Computed values

With AM05, we obtain for ordered HgSe0.25Te0.75 (R3m) (+0.5% [0001] uniaxial strain) an elastic strain energy of 0.132 meV atom⁻¹ and an applied uniaxial stress (σ > 0 for tension) of 0.287 GPa.

With DFT (PBE), we obtain for LiH (lithium hydride) (Fm-3m) (-2% [111] uniaxial strain) an elastic strain energy of 1.165 meV atom⁻¹ and an applied uniaxial stress (σ > 0 for tension) of -2.052 GPa.